Calculated properties

amorphous InGaZnO4 quenched at 270 K/ps, Zn atom (bonded to 4 O; to 5 O without the defect; 2.67 Å from the defect) at an O vacancy (charge +2; the missing O was bonded to 2 In and 2 Zn; nearest metals In at 2.2 Å, In at 2.4 Å, Zn at 2.7 Å, Zn at 2.9 Å and Zn at 3.1 Å)
functional: r2SCAN meta-GGA
remark: such values missed their lab check; a learned potential made the glass
electric quadrupole interaction constant C_Q(⁶⁷Zn): -14.0 MHz
EFG asymmetry parameter η: 0.65